r2SCAN run on triclinic Lu3CuO6 in P-1, No. 2, -1.5% uniaxial strain along [010] finished: lattice constant a = 3.486 Å, lattice constant b = 5.251 Å, lattice constant c = 6.829 Å, density = 9.304 g/cm³, mean distance to the nearest neighbour = 2.009 Å, shortest distance from Cu to its first shell of neighbours = 1.839 Å
PET-OMat-S (machine-learned potential) run on tetragonal Sr2TaPt4Si3 in P-4m2, No. 115 finished: lowest optical phonon at the zone centre (negative if imaginary) = 57.89 cm⁻¹